{"formula": "tetragonal ScTi₂Fe₃", "sg": "P4/mmm", "xc": "MS-B86bl", "density of states within about 0.2 eV of the Fermi energy [states/eV per atom]": 0.347}
{"formula": "tetragonal Ta₂Ga", "sg": "I4/mmm", "case": "in the unit cell of Ta₂Cd", "xc": "vdW-DF", "density of states within about 0.2 eV of the Fermi energy [states/eV per atom]": 0.892, "⟨vF⟩ [10⁵ m/s]": 3.491}
{"formula": "rhombohedral Ni₃N₂", "sg": "R3̄c", "xc": "r²SCAN", "density of states within about 0.2 eV of the Fermi energy [states/eV per atom]": 1.052}
{"formula": "tetragonal Fe₃Pt₂", "sg": "I4/mmm", "xc": "GGA-PBEsol", "remark": "doubtful", "density of states within about 0.2 eV of the Fermi energy [states/eV per atom]": 0.983, "spin polarization ratio near the Fermi energy [%]": -5.71}
{"formula": "orthorhombic CaFeN₃", "sg": "Cmcm", "xc": "OFR2", "density of states within about 0.2 eV of the Fermi energy [states/eV per atom]": 0.618}
{"formula": "tetragonal Ba₂AuAg₃Ge₄", "sg": "P4̄m2", "case": "under 1.5 GPa", "xc": "LDA", "density of states within about 0.2 eV of the Fermi energy [states/eV per atom]": 0.473}
{"formula": "tetragonal TaMoCo₄Al₂", "sg": "P4/mmm", "case": "-0.75% (001) biaxial strain", "xc": "r²SCAN", "density of states within about 0.2 eV of the Fermi energy [states/eV per atom]": 0.289, "spin polarization ratio near the Fermi energy [%]": 93.16, "maximum site-projected spin moment [Bohr magnetons]": 1.242}
{"formula": "monoclinic ordered Hf₀.₅Ti₀.₅CrN", "sg": "Pm", "case": "+0.75% [100]/[010] shear strain", "xc": "r²SCAN", "density of states within about 0.2 eV of the Fermi energy [states/eV per atom]": 0.324, "spin polarization ratio near the Fermi energy [%]": -28.64, "maximum site-projected spin moment [Bohr magnetons]": 1.601}
{"formula": "GeSe", "sg": "P63/mmc", "case": "+2.4% biaxial strain in the (10-10) plane", "xc": "r²SCAN", "density of states within about 0.2 eV of the Fermi energy [states/eV per atom]": 0.161, "⟨vF⟩ [10⁵ m/s]": 4.393, "strain energy Es [meV/atom]": 8.423, "half-trace of the in-plane stress tensor (compression negative) [GPa]": 2.393}
{"formula": "monoclinic Ni₃Si₄", "sg": "C2/m", "case": "+2.4% biaxial strain in (010), no Poisson relaxation", "xc": "r²SCAN", "density of states within about 0.2 eV of the Fermi energy [states/eV per atom]": 0.323, "strain energy Es [meV/atom]": 16.82, "half-trace of the in-plane stress tensor (compression negative) [GPa]": 8.571}
{"formula": "orthorhombic ordered LaCuAl₀.₅In₀.₅Ga₂", "sg": "Pmm2", "case": "+1.5% (100) biaxial strain", "xc": "LDA", "density of states within about 0.2 eV of the Fermi energy [states/eV per atom]": 0.308}
{"formula": "monoclinic TiW₅", "sg": "C2/m", "xc": "GGA-PBEsol", "density of states within about 0.2 eV of the Fermi energy [states/eV per atom]": 0.441, "VRH shear modulus G [GPa]": 129.0, "Young's modulus (Voigt–Reuss–Hill average) [GPa]": 335.8, "Poisson's ratio (Hill)": 0.301, "speed of sound (longitudinal, polycrystalline) [km/s]": 5.137, "shear sound speed (polycrystalline) [km/s]": 2.740}
{"formula": "ordered NbS₁.₅Te₀.₅", "case": "two-dimensional crystal, uniaxial strain of +1.6% parallel to the shortest primitive vector, no Poisson relaxation", "xc": "r²SCAN", "density of states within about 0.2 eV of the Fermi energy [states/eV per atom]": 0.731, "strain energy Es [meV/atom]": 2.142, "2D uniaxial stress σ (positive in tension) [N/m]": 1.423}
{"formula": "rhombohedral ordered In₀.₆Ga₀.₄P", "sg": "R3̄m", "case": "in the unit cell of In₃Al₂P₅", "xc": "GGA-PBEsol", "density of states within about 0.2 eV of the Fermi energy [states/eV per atom]": 0.471}
{"formula": "orthorhombic Pt₃Ni₃Mg₂", "sg": "Pmmm", "case": "in the unit cell of Pt₃Ni₃Zn₂", "xc": "HSE06", "density of states within about 0.2 eV of the Fermi energy [states/eV per atom]": 0.297, "spin polarization ratio near the Fermi energy [%]": -33.88, "maximum site-projected spin moment [Bohr magnetons]": 0.980}
{"formula": "NbZrN2", "sg": "P-6m2", "case": "on the lattice of HfZrN2", "xc": "r²SCAN", "density of states within about 0.2 eV of the Fermi energy [states/eV per atom]": 0.491}
{"formula": "trigonal PtTa₂S₂Se₄", "sg": "P3m1", "xc": "r2SCAN+D3(BJ)", "density of states within about 0.2 eV of the Fermi energy [states/eV per atom]": 0.685}
{"formula": "USn", "sg": "R-3m", "xc": "LDA", "density of states within about 0.2 eV of the Fermi energy [states/eV per atom]": 2.468, "⟨vF⟩ [10⁵ m/s]": 2.178, "spin polarization ratio near the Fermi energy [%]": 45.17, "maximum site-projected spin moment [Bohr magnetons]": 1.488}
{"formula": "tetragonal Nb₄Ag", "sg": "I4/m", "case": "in the unit cell of Mo₄Ag", "xc": "LDA", "density of states within about 0.2 eV of the Fermi energy [states/eV per atom]": 0.931}
{"formula": "cubic CoAg₇", "sg": "Fm3̄m", "xc": "HSE06", "remark": "not the ground state", "density of states within about 0.2 eV of the Fermi energy [states/eV per atom]": 0.264, "spin polarization ratio near the Fermi energy [%]": 0.39, "VRH shear modulus G [GPa]": 37.35, "Young's modulus (Voigt–Reuss–Hill average) [GPa]": 98.65, "C11 [GPa]": 119.7, "C12 [GPa]": 77.74}
{"formula": "YCoIn5", "sg": "P4/mmm", "case": "+1.6% uniaxial strain along [001]", "xc": "BLYP", "density of states within about 0.2 eV of the Fermi energy [states/eV per atom]": 0.459, "strain energy Es [meV/atom]": 1.222, "uniaxial stress σ (positive in tension) [GPa]": 0.975}
{"formula": "tetragonal CoNi₂Hg", "sg": "P4/mmm", "xc": "PBEsol+SOC", "density of states within about 0.2 eV of the Fermi energy [states/eV per atom]": 1.079, "maximum site-projected spin moment [Bohr magnetons]": 1.772, "magnitude of the largest atomic orbital magnetic moment [Bohr magnetons]": 0.086}
{"formula": "CaNi2AlSi", "sg": "I-4m2", "case": "on the lattice of CaNi2AlGa", "xc": "r²SCAN", "density of states within about 0.2 eV of the Fermi energy [states/eV per atom]": 0.556}
{"formula": "trigonal Hf₃NbC₂Si₂", "sg": "P3m1", "case": "+1.5% [11̄00] uniaxial strain", "xc": "r²SCAN", "density of states within about 0.2 eV of the Fermi energy [states/eV per atom]": 0.432, "strain energy Es [meV/atom]": 1.735, "uniaxial stress σ (positive in tension) [GPa]": 2.640}